Crystal; Symmetry; Method; Formation energy from the elements [eV per atom]; observed
dipotassium tungstate (K2WO4); C2/m, monoclinic; r²SCAN, corrected for spin-orbit coupling; -2.37; formation enthalpy -1581 kJ/mol